Simulation summary

compound, space group, method, result
AgCoF6, P-1, r2SCAN+U+rVV10 shifted to the HSE06 gap, refractive index at 589 nm (at 55° from b) 1.85; refractive index at 589 nm (at 32° from c) 2.51; refractive index at 589 nm (at 36° from b) 2.59
LaRuIr2Al4, R-3m, r2SCAN meta-GGA, quadrupole coupling size (Ru) 25.2 MHz; highest NQR line (Ru) 7.55 MHz
Sr2In4Ga3Al, P-4m2, r2SCAN meta-GGA, quadrupole coupling size (Al) 6.47 MHz; highest NQR line (Al) 1.94 MHz
Li2PaPuCl8, P-1, r2SCAN+U, "sizes of spin moments (with spin-orbit coupling, Pa) 1.15 μB; sizes of spin moments (with spin-orbit coupling, Pu) 5.02 μB; net spin moment (with spin-orbit coupling) 6.77 μB per formula unit"
Cs2NaTlSb2, Ibam, r2SCAN meta-GGA, r2SCAN gap without the coupling 0.41 eV
ZrPd5Al, P4/mmm, r2SCAN meta-GGA, volume 16.0 Å³ per atom
Rh, Cmcm, r2SCAN meta-GGA, formation energy 0.11 eV per atom
Cu2Ag8In, C2/m, r2SCAN meta-GGA, "electrons per atom (filled shells, In 5p) 2.6; band centre from the Fermi level (filled shells, In 5p) -3.38 eV"